Computed values

We ran r²SCAN on a (101̄0)-oriented Pt₂HfO₆ surface (space group No. 162) (13.5 Å film) and found that its work function is 5.86 eV.
We ran HISS+SOC on an atomically thin sheet of TiZrHf₂Se₈ (space group No. 10) (2 layers) and found that its ionization potential is 6.03 eV.
When a (110)-oriented Fe₂VNb surface (space group No. 123) (3.9 Å film) is calculated with r²SCAN (remark: doubtful), the density of states within about 0.2 eV of the Fermi level is 1.086 states/eV per atom, the spin polarisation near the Fermi level is -20.72 % and the largest spin moment on one atom is 2.190 μB.
When TlSe-type GaInTe₂ is calculated with r²SCAN+rVV10, the energy of formation is -0.35 eV per atom.
We ran HISS on an atomically thin sheet of Mo₃S₂Se₄ (remark: doubtful) and found that its ionization potential is 5.86 eV.
When Mn₂RaO₃ (space group No. 12) is calculated with r²SCAN, the calculated widest gap near the Fermi level is 1.350 eV and the calculated gap between filled and empty levels is 1.350 eV.
We ran HSE12s on a (010)-oriented NiCa₂ surface (space group No. 62) (9.9 Å film) and found that its calculated band gap is 0.00 eV.
We ran HISS on a (110)-oriented CuMg₃Sr surface (space group No. 11) (8.1 Å film) (remark: doubtful: it includes the strain energy of another functional's geometry) and found that its surface energy is 0.66 J/m².
We ran MACE-MPA-0+D3(BJ) (machine-learned potential) on GaInSTe (space group No. 164) (remark: without LO-TO splitting) and found that its top optical phonon is 255 cm⁻¹.
When Cu₂PdNi₅Mn₄ (space group No. 107) is calculated with MACE-MPA-0 (machine-learned potential), the transverse speed of sound in a polycrystal is 2.562 km/s and the elastic Debye temperature is 367.8 K.
We ran r²SCAN on a (101̄0)-oriented Sc₂GeS surface (space group No. 166) (6.4 Å film) and found that its mean distance to the nearest neighbour is 2.571 Å, its distance between the film's outermost nuclei is 6.652 Å and its shortest distance between two atoms is 2.471 Å.
We ran r²SCAN on a neutral platinum-on-ruthenium antisite defect (Pt_Ru) (next to 3 Rh and 9 Ru) in Pt₂RhRu₃ (space group No. 156) (54-atom cell, from the pure elements) and found that its defect formation energy is 0.13 eV.
When substitutional phosphorus on the sulfur site (P_S) (site 1 of 3) in SnPb₅S₃Se₃ (space group No. 25) (1 in 12) is calculated with r²SCAN+rVV10 (remark: doubtful), the substitution energy is 1.56 eV.
We ran optB88-vdW on a (010)-oriented Pt₅W surface (space group No. 65) (11.7 Å film) and found that its calculated band gap is 0.00 eV.
We ran r²SCAN+rVV10 on substitutional silicon on the carbon site (Si_C) (site 1 of 2) in Ti₈C₄NO₃ (space group No. 166) (25% Si) and found that its density of states within about 0.4 eV of the Fermi level is 0.398 states/eV per atom.
When a (100)-oriented NiZnLaGe₂ surface (space group No. 119) (6.2 Å film) is calculated with r²SCAN+rVV10 (remark: doubtful), the density of states within about 0.2 eV of the Fermi level is 0.548 states/eV per atom.
When InBiSb₆Te₁₂ (space group No. 1) is calculated with r²SCANh (remark: doubtful), the calculated widest gap near the Fermi level is 0.528 eV and the calculated gap between filled and empty levels is 0.528 eV.
When Bi₃Sc₉CN₂ (space group No. 164) is calculated with optB88-vdW, the density of states within about 0.4 eV of the Fermi level is 0.850 states/eV per atom.
We ran HSE on PbCd2Hg2Se5 (space group P1) and found that its calculated widest gap near the Fermi level is 1.434 eV and its calculated gap between filled and empty levels is 1.434 eV.
We ran r²SCAN on a (001)-oriented Ga₆Ir₄Y surface (space group No. 121) (13.8 Å film) and found that its mean distance to the nearest neighbour is 2.502 Å, its distance between the film's outermost nuclei is 12.80 Å and its shortest distance between two atoms is 2.394 Å.
When an atomically thin sheet of CuC₂NH₂Br (space group No. 2) (2 layers) is calculated with PET-OMAD-S+D3(BJ) (machine-learned potential), the cleavage energy is 0.37 J/m².
When a neutral missing tin atom (V_Sn) (site 2 of 3) in Sn₃Ge₁₁Si₂ (space group No. 156) (48-atom cell) is calculated with r²SCAN, the mean outward shift of the defect site's first shell of neighbours is -0.438 Å and the largest shift of a host atom is 0.529 Å.
When Ni substituting for Au in Rh3AuZn4 (space group Pmmm) (1 in 4) is calculated with HSE, the substitution energy is 0.25 eV.
When Ga₂BaB₂O₇ (space group No. 63) is calculated with HSE, the calculated widest gap near the Fermi level is 6.035 eV and the calculated gap between filled and empty levels is 6.035 eV.